DFT results

| Compound | System | Theory | Remark | Average zirconium Born charge along a [e] | Mean Born effective charge Z*$_{bb}$ of Zr [e] | Site-averaged BEC of Zr along c [e] | Average oxygen Born charge along a [e] | Mean Born effective charge Z*$_{bb}$ of O [e] | Site-averaged BEC of O along c [e] |
|---|---|---|---|---|---|---|---|---|---|
| perovskite SrZrO3 with 1 La for Sr and 1 N for O in 8 formula units | lowest arrangement found, stress-free, space group Pm, pseudocubic axes a ≤ b ≤ c | PBEsol on r2SCAN+rVV10 geometries | not checked against measurements | 5.90 | 5.79 | 6.07 | -2.89 | -2.84 | -2.78 |